DFT results

Task: estimate the optB88-vdW//rev-vdW-DF2 result for CHCCHCHO adsorbed on Rh(100) (remark: the same calculation in rev-vdW-DF2 missed its lab check).
Answer: formation energy relative to CH$_{4}$(g), H$_{2}$O(g) and H$_{2}$(g) 3.53 eV